Simulation summary

We ran ωB97X-D3(BJ) on gaseous PtMe3⁻ (singlet, anion of: trimethylplatinum) and found that its shortest Pt-C distance (center to ligand) is 1.984 Å, its longest Pt-C distance (center to ligand) is 2.110 Å, its smallest C-Pt-C angle is 91 degrees and its largest C-Pt-C angle is 176 degrees.
When gaseous Pt(CO)2(NH3)⁺ (doublet, cation of: amminedicarbonylplatinum) is calculated with ωB97X-D3(BJ), the shortest Pt-C distance (center to ligand) is 1.927 Å, the longest Pt-C distance (center to ligand) is 1.994 Å, the Pt-N distance is 2.137 Å, the C-Pt-C angle is 97 degrees, the smallest C-Pt-N angle is 99 degrees and the largest C-Pt-N angle is 164 degrees.